crystal; symmetry; system; theory; DOS within ~0.4 eV of EF [states/eV per atom]; spin polarization around the Fermi energy [%]; net spin magnetic moment per cell [μ_B]; largest single-site spin moment (m_max) [μ_B]
Co₉Fe; #187; substitutional nickel on the cobalt site (Ni_Co) (site 5 of 5), with 11.1% nickel; rVV10; 1.053; -44.42; 15.44; 2.327